hydroxylated m-ZrO2(-111) with 4.5 × 10¹⁴ bridging OH/cm², tetrakis(dimethylamido)hafnium adsorbed on a full inhibitor layer of trimethoxy(propyl)silane (bound by Si(nPr)(OMe)3 + H* → SiC5H13O2* + CH4O; 2.3 per nm²), less one molecule per cell,, 1.33 nm² slab cell, gas phase at 10 Pa / transition-state theory on optB88-vdW//r²SCAN+rVV10 (remark: not checked against measurements; with estimated vibrations) / log10 θ_eq of the intact molecule at 250 °C, neglecting reactions -0.9
β-Si3N4(0001) with 6.0 OH/nm² and 6.0 NH/nm², bis(ethylcyclopentadienyl)ruthenium adsorbed, 1.50 nm² slab cell, gas phase at 10 Pa / transition-state theory on HSE06-D3(BJ)//r²SCAN+rVV10 (remark: not checked against measurements; the slab has a lower form) / log10 θ_eq of the intact molecule at 250 °C, neglecting reactions -5.7
a-SiO2 with a surface OH coverage of 4.1 per nm², bis(tert-butylimido)bis(dimethylamido)molybdenum adsorbed on a full inhibitor layer of butylphosphonic acid (bound by BuPO3H2 + OH* → PC4H10O3* + H2O; 3.4 per nm²), 1.45 nm² slab cell, gas phase at 10 Pa / transition-state theory on HSE06-D3(BJ)//r²SCAN+rVV10 (remark: not checked against measurements; one patch of a glass that a learned potential made; the slab has a lower form; with estimated vibrations) / log10 θ_eq of the intact molecule at 250 °C, neglecting reactions -7.2
bare W(110), 1-octanethiol adsorbed, 1.48 nm² cell, gas at 10 Pa / transition-state theory on rev-vdW-DF2//r²SCAN+rVV10 (remark: this method missed its lab check on desorption) / log10 θ_eq of the intact molecule at 250 °C, neglecting reactions 0.0
clean TiN(100) surface, tetrakis(dimethylamido)hafnium adsorbed on a full inhibitor layer of trimethoxy(propyl)silane (bound by Si(nPr)(OMe)3 → SiC5H13O2* + CH3O*; 1.7 per nm²), 1.78 nm² slab cell, gas phase at 10 Pa / transition-state theory on optB88-vdW//r²SCAN+rVV10 (remark: not checked against measurements; its electronic state is in doubt; with estimated vibrations) / log10 θ_eq of the intact molecule at 250 °C, neglecting reactions -7.7
a-Al2O3 with a surface OH coverage of 7.2 per nm², MoO2Cl2 adsorbed on a full inhibitor layer of benzenethiol (bound by PhSH + OH* → C6H5S* + H2O; 2.7 per nm²), less one molecule per cell,, 1.11 nm² slab cell, gas phase at 10 Pa / transition-state theory on optB88-vdW//r²SCAN+rVV10 (remark: not checked against measurements; one patch of a glass that a learned potential made; the slab has a lower form; with estimated vibrations) / log10 θ_eq of the intact molecule at 400 °C, neglecting reactions -3.5
clean ruthenium (0001) surface, tetrakis(tert-butoxo)hafnium adsorbed on a full inhibitor layer of trimethoxy(propyl)silane (bound by Si(nPr)(OMe)3 → SiC6H15O3* + ½ H2; 1.9 per nm²), 1.57 nm² slab cell, gas phase at 10 Pa / transition-state theory on optB88-vdW//r²SCAN+rVV10 (remark: not checked against measurements; with estimated vibrations) / log10 θ_eq of the intact molecule at 250 °C, neglecting reactions -5.1
Cl-terminated Si(100)-(2×1), one Cl per surface dimer atom, SiH3Cl adsorbed, 1.18 nm² slab cell, gas phase at 10 Pa / transition-state theory on optB88-vdW//r²SCAN+rVV10 (remark: not checked against measurements) / log10 θ_eq of the intact molecule at 250 °C, neglecting reactions -8.7
amorphous TiO2 with 4.1 OH per nm², butylphosphonic acid adsorbed, 1.46 nm² cell, gas at 10 Pa / transition-state theory on optB88-vdW//r²SCAN+rVV10 (remark: not checked against measurements; one patch of a glass that a learned potential made) / log10 θ_eq of the intact molecule at 250 °C, neglecting reactions 0.0
a-HfO2 with a surface OH coverage of 6.7 per nm², bis(ethylcyclopentadienyl)ruthenium adsorbed on a full inhibitor layer of butanethiol (bound by BuSH + OH* → C4H9S* + H2O; 3.3 per nm²), less one molecule per cell,, 1.19 nm² slab cell, gas phase at 10 Pa / transition-state theory on r²SCAN+rVV10 (remark: not checked against measurements; one patch of a glass that a learned potential made; with estimated vibrations) / log10 θ_eq of the intact molecule at 250 °C, neglecting reactions -5.1
clean molybdenum (110) surface, tetrakis(dimethylamido)hafnium adsorbed on a full inhibitor layer of acetic acid (bound by AcOH → C2H3O* + O* + ½ H2; 3.9 per nm²), 1.54 nm² slab cell, gas phase at 10 Pa / transition-state theory on optB88-vdW//r²SCAN+rVV10 (remark: not checked against measurements; with estimated vibrations) / log10 θ_eq of the intact molecule at 250 °C, neglecting reactions -5.7
clean cobalt (0001) surface, bis(ethylcyclopentadienyl)ruthenium adsorbed on a full inhibitor layer of ethanol (bound by EtOH → C2H5O* + ½ H2; 5.4 per nm²), 1.47 nm² slab cell, gas phase at 10 Pa / transition-state theory on rev-vdW-DF2//r²SCAN+rVV10 (remark: not checked against measurements; with estimated vibrations) / log10 θ_eq of the intact molecule at 250 °C, neglecting reactions -9.9
clean copper (111) surface, tricarbonyl(trimethylenemethane)ruthenium adsorbed on a full inhibitor layer of benzotriazole (bound by benzotriazole → C6H4N3* + ½ H2; 4.7 per nm²), 1.48 nm² slab cell, gas phase at 10 Pa / transition-state theory on r²SCAN+rVV10 (remark: not checked against measurements; with estimated vibrations) / log10 θ_eq of the intact molecule at 250 °C, neglecting reactions -10.1